Ni7Si3 [C2/m] by DFT-r2SCAN -> single-crystal elastic constant C44 101 GPa, single-crystal elastic constant C55 46.5 GPa, single-crystal elastic constant C66 100 GPa, single-crystal elastic constant C15 11.9 GPa, single-crystal elastic constant C25 22.0 GPa, single-crystal elastic constant C35 -15.9 GPa
Nb2Ir2GeSi [Pm] by DFT-r2SCAN -> energy above hull (E_hull) 45 meV/atom, cohesive energy per atom 6.73 eV atom⁻¹, mass density 10.56 g/cm3, SOC-corrected formation energy -0.782 eV atom⁻¹